Calculated properties

clean surface of InGaZnO$_{4}$ in the amorphous phase, surface In atom (bonded to 4 O, and to Cl of the adsorbate; 1.2 Å below the adsorbate-free surface's top heavy atom) beside intact adsorbed MoO2Cl2, θ = 0.86 nm⁻² by HSE06 ΔSCF on r2SCAN+rVV10 geometries (remark: its lab check passed, but had no case like this; one small patch, and a learned potential made the glass; partly dissociated, with a bond stretched by over 18%; its calibration, in a metal, may not carry over; at best metastable, as a reacted form is lower) -> BE(In 3d5/2) relative to E$_{vac}$ of the surface prior to adsorption (single-line experimental calibration) 450.93 eV